Simulation summary

The (Zn_Si–Zn_Si) defect complex in silicon (charge 0, spin 1, about D3d symmetry, nucleus: Si with 4 Si at 2.35 to 2.36 Å, 5.87 Å from the atom with the most spin, mean of 12 alike) was studied in PBEsol on HSE06 geometries (remark: the ground state is unsure; probably depends on the cell's size), where its Voronoi atomic spin population ρ equals 0.007 electrons.
The (H_i–F_O) defect complex in monoclinic hafnium dioxide in P21/c (charge -1, spin 1/2, on the O site with 3 Hf at a mean 2.08 Å, about C1 symmetry, nucleus: Hf with 7 O at 2.05 to 2.26 Å, 3.41 Å from the atom with the most spin) was studied in PBEsol on HSE06 geometries (remark: this charge is never the stable one), where its Voronoi atomic spin population ρ equals 0.021 electrons.
The (V_C–Ti_Si) defect complex in 4H-silicon carbide (4H polytype, charge -1, spin 1/2, on the hexagonal site of C and the quasi-cubic site of Si, about Cs symmetry, nucleus: C with 4 Si at 1.88 to 1.93 Å, 3.42 Å from the atom with the most spin, mean of 2 alike) was studied in r2SCAN on HSE06 geometries, where its Voronoi atomic spin population ρ equals 0.067 electrons.